dissociation of adsorbed AlHCl into AlCl* and H* on Al-terminated Ni2Al3(10-11) | r2SCAN+rVV10//rev-vdW-DF2 (remark: this method puts whole depositions too far uphill) | reaction energy (each species adsorbed separately): -0.19 eV
am-Ga2O3, Ga atom (bonded to 5 O; 2.58 Å from the defect) at interstitial H (charge -1; as H on metal; nearest metals Ga at 1.5 Å, Ga at 2.6 Å, Ga at 2.6 Å, Ga at 2.7 Å and Ga at 3.4 Å) | DFT-r2SCAN (remark: such values missed their lab check; a learned potential made the glass; usually not the lowest form at this charge) | quadrupole coupling C_Q of ⁷¹Ga: 18.7 MHz | field-gradient asymmetry η: 0.13
the reaction Si2H6* → SiH3SiH2* + H* on Ir(111) precovered with 2.5 Me-amd per nm², 1.61 nm² cell, Me-amd: N,N'-dimethylacetamidinate | harmonic transition-state theory on RPBE//rev-vdW-DF2 (remark: it may split as it lands; the saddle is mainly another motion than the bond's breaking; further bonds break past the saddle; the reactant is unbound in this method, so this means little) | log10 of the forward rate constant in s⁻¹ (200 °C): 4.3 | log10 of the forward rate constant in s⁻¹ (300 °C): 5.5 | log10 of the forward rate constant in s⁻¹ (400 °C): 6.3
(B, Ta) co-doped rutile TiO2 with 1 B and 1 Ta on Ti sites in 16 formula units, minimum-energy configuration among those tried, relaxed to σ = 0, SG P1, ideal rutile axes a ≤ b, one domain, 0 K, constant strain | DFT-PBEsol (remark: the same calculation in r2SCAN+rVV10 missed its lab check; the rutile cell can't hold a distortion that may lower it; the cell is polar, so this may be a frozen ferroelectric's response; undoped rutile TiO2 comes out much too soft) | mean static permittivity: 190 | static permittivity along a: 150 | static permittivity along b: 162 | static permittivity along c: 258
amorphous In-Ga-Zn-O (In:Ga:Zn = 5:1:6), O atom (bonded to 3 In and 1 Zn at 1.97 to 2.21 Å), pristine, quenched model 7 | HSE06 on r2SCAN geometries (remark: such values missed their lab check; a learned potential made the glass; the sign means little, as η is near 1) | quadrupole coupling C_Q of ¹⁷O: 1.71 MHz
amorphous In-Ga-Zn-O (In:Ga:Zn = 1:2:1), Zn atom (neighbours O at 1.85, 1.88, 2.13 and 2.25 Å; nearest metal Ga at 3.03 Å; 2.21 Å from the defect) at an O vacancy (charge +2; the missing O was bonded to 2 Ga and 2 Zn; nearest metals Ga at 2.1 Å, Zn at 2.2 Å, Zn at 2.5 Å, Ga at 2.6 Å and Ga at 3.4 Å) | HSE06 on r2SCAN geometries (remark: such values missed their lab check; a learned potential made the glass; the sign means little, as η is near 1) | quadrupole coupling C_Q of ⁶⁷Zn: -48.3 MHz | field-gradient asymmetry η: 0.96
otherwise H-covered Ge(001) with a (2×1) reconstruction, reaction Ge2H6(g) → GeH3* + GeH3* (dissociative adsorption; GeH3 goes to the Ge atom and GeH3 to the Ga atom) at the two atoms of one dimer (bare Ge and bare Ga), 2.56 nm² surface cell | RPBE//r2SCAN+rVV10 (remark: not checked against measurements) | adsorption energy before reaction (negative if bound): 0.23 eV | reaction energy (from the separated reactants to the product): -0.70 eV
hydrogen-terminated Si0.5Ge0.5 (100)-(2×1) with singly capped dimer atoms, modified by adding 3.3 × 10¹⁴ cm⁻² of HCl, recoil ejection of Cl from the surface, outward normal impulse on an outermost chlorine atom bound to 1 surface silicon atom, 1.22 nm² simulation cell at 0 K | DFT-r2SCAN (remark: not checked against measurements) | frozen-atom removal energy (to take neutral Cl far away with every atom frozen): 4.44 eV
gas-phase abstraction WH2Cp2 + Br → WHCp2 + HBr | transition-state theory with Eckart tunneling on PW6B95-D3(BJ)//ωB97X-D3(BJ) (remark: not checked against measurements; in ωB97M-V at 300 °C it's limited by collisions, so only an upper bound; overstated, as the saddle lies below the reactants; strong spin-orbit coupling is left out) | log10 of the rate constant in cm³ molecule⁻¹ s⁻¹ (100 °C, high-pressure limit): -9.6 | log10 of the rate constant in cm³ molecule⁻¹ s⁻¹ (200 °C, high-pressure limit): -9.5 | log10 of the rate constant in cm³ molecule⁻¹ s⁻¹ (300 °C, high-pressure limit): -9.5 | log10 of the rate constant in cm³ molecule⁻¹ s⁻¹ (400 °C, high-pressure limit): -9.4
hydrogen interstitial (H_i) in a-In-Sn-Zn-O with In:Sn:Zn = 1:1:1, site mean | DFT-HSE06 (remark: a learned potential made the glass; probably too shallow; leaves out levels buried in the valence band, so may be too shallow) | filled Kohn-Sham level of H relative to the conduction band minimum (charge -1): -1.62 eV
amorphous In-Ga-Zn oxide (In:Ga:Zn = 1:1:4), O atom (neighbours Ga at 1.84 Å (which has 4 O), Zn at 2.00 Å (4 O), Zn at 2.05 Å (4 O), In at 2.37 Å (4 O); 2.57 Å from the defect) at an O vacancy with one H 3.0 Å away (charge -1; as H on metal; the missing O was bonded to 1 In and 2 Zn; the metals nearest to the vacant site are In at 1.5 Å, Zn at 1.7 Å, Zn at 2.6 Å, Ga at 3.1 Å and Zn at 3.1 Å) | r2SCAN ΔSCF (remark: not checked against measurements; a learned potential made the glass; metals trap two of the electrons, and in HSE06 such forms are almost never as stable as charge +1; without the cell's charged background, about 0.2 eV higher per unit of positive charge) | core-level O 1s binding-energy shift (relative to its element's mean in the defect-free film): 0.18 eV
non-crystalline Ga-Zn oxide of metal composition Ga:Zn = 1:1, Zn atom (bonded to 4 O; 3.24 Å from the defect) at interstitial H (charge -1; as a hydroxyl; nearest metals Zn at 2.4 Å, Zn at 2.4 Å, Zn at 2.5 Å, Zn at 2.6 Å and Ga at 2.7 Å) | HSE06 on r2SCAN geometries (remark: such values missed their lab check; a learned potential made the glass; metals trap two of the electrons; includes a lasting rearrangement of the glass) | quadrupole coupling C_Q of ⁶⁷Zn: -15.8 MHz
restructured form of amorphous SiO2 with F, one impact of a neutral 50 eV Ar atom, normally incident, impact parameters 0.81 Å (F, at the top) and 1.47 Å (Si, 1.3 Å below the top), 0 K, depth zero at the highest host atom, positive inward, negative outward | r2SCAN molecular dynamics (remark: one trajectory, not a mean; a learned potential made the glass) | distance from the projectile to its nearest atom (at 0.8 fs): 3.22 Å | distance from the projectile to its nearest atom (at 5 fs): 2.59 Å | distance from the projectile to its nearest atom (at 9.2 fs): 1.99 Å | distance from the projectile to its nearest atom (at 13.6 fs): 1.52 Å | distance from the projectile to its nearest atom (at 16.6 fs): 1.45 Å | distance from the projectile to its nearest atom (at 18.9 fs): 1.57 Å
orthorhombic AsGeSe (Pnna), point defect Pd_i | r2SCAN+rVV10 (remark: the spin is unsure; a lower state may be missing) | unpaired electrons (charge +2): 0.0 | unpaired electrons (charge +1): 1 | unpaired electrons (charge 0): 0.0 | local moment on the Pd atom (charge +1, in its PAW sphere): 0.34 μB
amorphous In-Ga-Zn oxide (In:Ga:Zn = 3:1:1), In atom (bonded to 4 O; to 5 O without the defect; 2.24 Å from the defect) at an O vacancy (charge 0; the missing O was bonded to 2 In and 1 Ga; nearest metals In at 1.6 Å, Ga at 1.7 Å, In at 2.2 Å, In at 3.1 Å and Zn at 3.5 Å) | HSE06 on r2SCAN geometries (remark: such values missed their lab check, which had only other elements; a learned potential made the glass) | quadrupole coupling C_Q of ¹¹⁵In: 297 MHz
isolated Ag adatom on Au(111) under 3% biaxial tensile strain | transition-state theory on r2SCAN+rVV10 (remark: not checked against measurements; only a scale, as the barrier is under 3 kT) | rate per path of hopping in the easiest direction (250 °C): 2.1e+11 s⁻¹ | rate per path of hopping in the easiest direction (400 °C): 3.4e+11 s⁻¹
CH3CH2I* → C2H5* + I* on ethylbenzene-precovered Mo(110) (1.7 molecules/nm²), 1.75 nm² cell, PhEt: ethylbenzene | harmonic transition-state theory on r2SCAN+rVV10//rev-vdW-DF2 (remark: the same calculation in rev-vdW-DF2 missed its lab check on clean surfaces' barriers; a structure isn't fully relaxed; the search may have missed a lower arrangement of the layer) | log10 of the forward rate constant in s⁻¹ (200 °C): 12.9 | log10 of the forward rate constant in s⁻¹ (300 °C): 12.9 | log10 of the forward rate constant in s⁻¹ (400 °C): 13.0 | log10 of the backward rate constant in s⁻¹ (300 °C, per site at unit coverages): -6.7
3C-CSi (F-43m), point defect Pt_Si, 3C polytype, charge -1, spin 3/2, about Td symmetry, nucleus: Si with 4 C at 1.87 to 1.89 Å, 6.17 Å from the atom with the most spin, mean of 12 alike | DFT-HSE06 | net spin on the atom (in its Voronoi cell): 0.004 electrons | net p spin on the atom (in its PAW sphere): 0.002 electrons
sinoite (N2OSi2), C_N–B_Si, charge -1, spin 1/2, about C1 symmetry, nucleus: Si with 1 O at 1.64 Å, 2 N at 1.73 to 1.74 Å and 1 C at 1.81 Å, 1.81 Å from the atom with the most spin | DFT-HSE06 (remark: the isotropic part lacks core polarization) | isotropic ²⁹Si hyperfine coupling a: 40.0 MHz | axial ²⁹Si hyperfine coupling b (A∥ = a + 2b): -2.03 MHz
Si(NHSiH3)2(NH2)-NHSiH3 cluster (model of silicon nitride) at the second transition state of aqueous Si-N cleavage by HF with H3PO4, 3 further explicit waters, etchant at 1 mol/L, its parts already together, associative path; at this point: H transfer | ωB97M-V/SMD//B3LYP-D4 | Si-N Wiberg bond order (bond to the leaving group): 0.62 | intrinsic atomic orbital charge on the central Si: 1.75 e | intrinsic atomic orbital charge on the leaving N: -1.09 e
cleavage of the Si–N bond of the silicon nitride cluster model Si(NH2)2(OH)-NHSiH3 by H3PO4 in aqueous solution, 1 extra explicit H2O, etchant concentration 1 mol/L, stepwise via adduct | r2SCAN-D4/SMD//B3LYP-D4 (remark: this method missed its lab check; the vibrations don't confirm a saddle) | Gibbs energy of the first transition state relative to the separated reactants (Si-O forms and H transfer, 25 °C): -4.8 kJ/mol
O vacancy with added N near the interface of amorphous HfO2 on monolayer MoS2, a-HfO2 side of interface 1, d = 1.1 Å | HSE06+D3(BJ) (remark: one site in one model; this method missed its lab check) | isotropic N-14 hyperfine coupling of the atom with the most spin (charge state +2): 24.1 MHz
α-Al2O3(0001) hydroxylated to 15.3 bridging OH/nm², reaction O-H* + B(OEt)3 → O-B(OEt)2* + EtOH (first ligand exchange), 1.37 nm² supercell | transition-state theory on HSE06-D3(BJ)//r2SCAN+rVV10 (remark: r2SCAN+rVV10 missed its lab check on barriers; the products lie above the transition state) | log10 of the rate constant of crossing the barrier in s⁻¹ (from the adsorbed state, 100 °C): 6.7 | log10 of the rate constant of crossing the barrier in s⁻¹ (from the adsorbed state, 200 °C): 7.9 | log10 of the rate constant of crossing the barrier in s⁻¹ (from the adsorbed state, 300 °C): 8.7 | log10 of the rate constant of crossing the barrier in s⁻¹ (from the adsorbed state, 400 °C): 9.3
ZrSiO4 (I41/amd), Au migration by the interstitial mechanism, path: the lowest for long-range travel along one line, charge +1 | DFT-r2SCAN (remark: not checked against measurements) | migration barrier at a hydrostatic volume change of -1.5%: 0.184 eV | migration barrier at a hydrostatic volume change of +1.5%: 0.184 eV | migration barrier at -2% biaxial strain in the (001) plane: 0.207 eV | migration barrier at +2% biaxial strain in the (001) plane: 0.137 eV | migration barrier at -1% strain under uniaxial stress along [100] in the most favourable orientation: 0.220 eV | migration barrier at +1% strain under uniaxial stress along [100] in the most favourable orientation: 0.205 eV
cubic RuSi (Pm-3m), uniaxial tension along [100] superimposed on a constant hydrostatic pressure of 4 GPa, other stress components relaxed, stress and strain relative to the hydrostatic state | DFT-r2SCAN (remark: past the first instability in r2SCAN) | shortest Ru-Ru distance (among the unstrained crystal's neighbours, at the highest stress): 2.82 Å | longest Ru-Ru distance (among the unstrained crystal's neighbours, at the highest stress): 3.22 Å | shortest Si-Si distance (among the unstrained crystal's neighbours, at the highest stress): 2.82 Å | longest Si-Si distance (among the unstrained crystal's neighbours, at the highest stress): 3.22 Å | shortest Ru-Si distance (among the unstrained crystal's neighbours, at the highest stress): 2.56 Å | longest Ru-Si distance (among the unstrained crystal's neighbours, at the highest stress): 2.56 Å
clean monoclinic ZrO2(-111), reaction AlMe2(OiPr) → AlMe(OiPr)* + Me* (dissociative adsorption), 1.33 nm² supercell | r2SCAN+rVV10 (remark: not checked against measurements) | adsorption energy before reaction (negative if bound): -3.32 eV | reaction energy (from the separated reactants to the product): -2.99 eV | reaction energy (from the separated reactants to the product, at the best site found): -3.14 eV
clean 2×1-reconstructed Si(001) surface, band of the scissor of GeH2 bonded to C and Si (mixed with the rock of CH3 bonded to Ge; one mode per cell) at the reacting site after the step GeH3CH3(g) → GeH2CH3* + H* (at the two atoms of one dimer (bare Si and bare Si)), cell area 2.4 nm² | DFT-PBEsol (remark: the product may have lower forms) | harmonic wavenumber: 833 cm-1
reaction Mo(NH2)Cp2* + H* → Mo(NH2)(Cp)* + CpH* on Mo/N-terminated β-Mo2N(001) | RPBE//rev-vdW-DF2 (remark: an adsorbate's ring lies on the surface, and has nearly left its metal; only an estimate, as no saddle converged) | activation barrier from the separately adsorbed reactants: 1.63 eV
MgF2(110), reaction Mg* + F* + CH3SH(g) → Mg(SCH3)* + HF(g) at a top Mg atom (originally bonded to 5 F), 1.58 nm² cell | HSE06-D3(BJ)//r2SCAN+rVV10 (remark: not checked against measurements) | reaction energy of the ligand's uptake: 1.11 eV
O-vacancy defect near the interface between SiO2 and GaN(1-100), a-SiO2, distance to interface 1: 1.5 Å, site coordination: 2 Si, E_F = E_VBM(GaN), reference: O2 molecule | DFT-HSE06 (remark: one site in one model; the defect moves or rebonds away from this site; not checked against measurements) | formation energy (charge +2): -0.19 eV
the reaction (CH3)3CNH2* → CH3C(CH2)(CH3)NH2* + H* on Pt(111) | harmonic transition-state theory on RPBE//rev-vdW-DF2 | log10 of the forward rate constant in s⁻¹ (200 °C): 1.6 | log10 of the forward rate constant in s⁻¹ (300 °C): 3.5 | log10 of the forward rate constant in s⁻¹ (400 °C): 4.8 | log10 of the backward rate constant in s⁻¹ (300 °C, per site at unit coverages): 5.2 | log10 of the reaction probability per collision from the gas (300 °C): -10.8
amorphous In-Ga-Zn-O (In:Ga:Zn = 1:3:6), Zn atom (bonded to 4 O; 3.33 Å from the defect) at interstitial H (charge +1; as a hydroxyl; nearest metals Zn at 2.5 Å, Ga at 2.7 Å, In at 2.8 Å, Zn at 3.0 Å and Zn at 3.1 Å) | HSE06 on r2SCAN geometries (remark: such values missed their lab check; a learned potential made the glass) | quadrupole coupling C_Q of ⁶⁷Zn: 26.5 MHz